According to PBEsol, the (010) surface of CsBeBr3 [Cmc21, orthorhombic] (14.2-Å-thick slab) (remark: doubtful: the cells may differ in a second way, such as a distortion that only some of them made, so their differences needn't come from the stated change) has a conduction band minimum below the vacuum level of 1.79 eV.

According to HISS+SOC, a 2D form of TeAsI [P21/m, monoclinic] (2-layer slab) has a conduction band minimum below the vacuum level of 4.40 eV.

According to HSE12, the (11-20) surface of ordered Mg0.5Zn0.5S [P3m1, trigonal] (9.7-Å-thick slab) has a conduction band minimum below the vacuum level of 2.77 eV.

According to PBEsol, the (11-20) surface of Pb2SnSeTe2 [P3m1] (4.4 Å film) has a conduction band minimum below the vacuum level of 3.63 eV.

At the r2SCAN+SOC level, the (11-20) surface of Sr3Bi2 (tristrontium dibismuthide) [P-3m1, trigonal] (8.4-Å-thick slab) shows a conduction band minimum below the vacuum level of 2.98 eV.

According to r²SCAN, the (100) surface of Tl2CdGeS4 [I-42m, tetragonal] (7.7-Å-thick slab) has a conduction band minimum below the vacuum level of 4.71 eV.

At the PBEsol level, the (110) surface of Bi3SbS6 [Cmc21, orthorhombic] (8.5-Å-thick slab) shows a conduction band minimum below the vacuum level of 4.38 eV.

At the r²SCAN level, the (010) surface of ordered Mg0.5Cd0.5S [Pna21, orthorhombic] (4.1-Å-thick slab) shows a conduction band minimum below the vacuum level of 3.33 eV.

At the r2SCAN+D3(BJ) level, a 2D form of InBr3 (indium(III) bromide) [C2/m, monoclinic] (2-layer slab) shows a conduction band minimum below the vacuum level of 4.23 eV.

At the N12 level, a 2D form of Sc2O2ClBr [Pmm2, orthorhombic] (2-layer slab) (remark: doubtful) shows a conduction band minimum below the vacuum level of 4.47 eV.

According to r²SCAN, the (100) surface of Pb5S4Te [Immm] (8.5 Å film) has a conduction band minimum below the vacuum level of 3.37 eV.

According to PBEsol, the (10-10) surface of RbNiBr3 [P63/mmc] (12.5 Å film) (remark: not the ground state) has a conduction band minimum below the vacuum level of 4.04 eV.

According to HSE06, the (010) surface of In4NP2As [Cm, monoclinic] (8.0-Å-thick slab) has a conduction band minimum below the vacuum level of 4.14 eV.

According to HLE17, the (010) surface of Be2CdSe3 [Fdd2, orthorhombic] (17.4-Å-thick slab) has a conduction band minimum below the vacuum level of 3.96 eV.

According to HSE06, the (010) surface of Ga2NP [Cm, monoclinic] (3.5-Å-thick slab) has a conduction band minimum below the vacuum level of 2.89 eV.

According to TM, a 2D form of Li2HfBr6 [P-31m, trigonal] (2-layer slab) has a conduction band minimum below the vacuum level of 3.88 eV.

At the PBEsol level, the (11-20) surface of Sn4GeTe5 [R-3m] (8.8 Å film) shows a conduction band minimum below the vacuum level of 4.08 eV.

At the rVV10 level, a 2D form of Mg2SeI2 [P-3m1, trigonal] (1-layer slab) shows a conduction band minimum below the vacuum level of 3.74 eV.

At the r²SCAN level, the (010) surface of Al2Si2O7 [P21/c, monoclinic] (9.3-Å-thick slab) shows a conduction band minimum below the vacuum level of 3.26 eV.

According to TASK, the (100) surface of ordered Ga0.4Al0.6P [C2, monoclinic] (8.6-Å-thick slab) has a conduction band minimum below the vacuum level of 4.20 eV.

According to r²SCAN, the (11-20) surface of La2PdNiSb2 [P-6m2, hexagonal] (4.5-Å-thick slab) has a conduction band minimum below the vacuum level of 3.56 eV.

At the HISS level, the (010) surface of anticotunnite lithium sulfide (3.8-Å-thick slab) shows a conduction band minimum below the vacuum level of 1.41 eV.

At the HSE12 level, a sheet of CdI2-type CaI2 [P-3m1] (4 layers) shows a conduction band minimum below the vacuum level of 2.31 eV.

According to MVS, the (0001) surface of Mg3BN3 (magnesium boron nitride) [P63/m, hexagonal] (6.7-Å-thick slab) has a conduction band minimum below the vacuum level of 2.39 eV.

According to optPBE-vdW, a 2D form of Cu2MoSe4 [I-42m, tetragonal] (2-layer slab) has a conduction band minimum below the vacuum level of 4.47 eV.

According to LDA, the (010) surface of CuVO3 [Cm] (6.3 Å film) has a conduction band minimum below the vacuum level of 5.03 eV.

According to PBEsol, the (010) surface of CuCdAlTe3 [Cm] (8.7 Å film) has a conduction band minimum below the vacuum level of 3.97 eV.

According to LDA, the (110) surface of Ca2Ni3O8 [C2/m] (5.0 Å film) has a conduction band minimum below the vacuum level of 5.13 eV.

At the LDA level, the (10-11) surface of Ba2SeH2 [P-3m1] (13.9 Å film) shows a conduction band minimum below the vacuum level of 1.24 eV.

At the HISS level, the (001) surface of YScInN3 [P4/nmm, tetragonal] (13.9-Å-thick slab) shows a conduction band minimum below the vacuum level of 1.86 eV.

At the PBEsol level, the (101) surface of RbIF [I4/mmm] (8.1 Å film) shows a conduction band minimum below the vacuum level of 2.69 eV.

At the HSE06 level, the (100) surface of trirutile Ta2VO6 (7.1-Å-thick slab) (remark: not the ground state) shows a conduction band minimum below the vacuum level of 3.93 eV.